Simulation summary

## reaction [Ba(H₂O)₉]²⁺ + C₅H₇O₂⁻ ⇌ [Ba(C₅H₇O₂)(H₂O)₇]⁺ + 2 H₂O in aqueous solution, ligand, in any protonation state: acetylacetonate
PBE0-D3(BJ)/SMD//B3LYP-D4 with no outer waters results
remark: the same calculation in ωB97M-V/SMD missed its lab check; the method's mean absolute error on like measurements is 10.0 log units
log10 of the stability constant at 25 °C: 5.3